Formula, System, Functional, Remark, "lg of the uptake rate on W(110) relative to that on hydroxylated SiC, at 150 °C", "lg of the uptake rate on W(110) relative to that on hydroxylated SiC, at 250 °C", "lg of the uptake rate on W(110) relative to that on hydroxylated SiC, at 350 °C"
"bare W(110) versus 4H-SiC(0001), with one OH on each top Si atom", "initial uptake of tetrakis(dimethylamido)hafnium after the inhibitor (dimethylamino)trimethylsilane (100 Pa; a full layer wherever it stays), p_precursor = 10 Pa", transition-state theory on r²SCAN+rVV10 (no better than guessing on published processes), "this method missed its lab check on sticking probabilities; first steps on ideal surfaces, not a film's selectivity; this approach missed its lab check on selectivity; uptake on W(110) may be too high; uptake on hydroxylated SiC may be too high", -11.6, -11.0, -9.3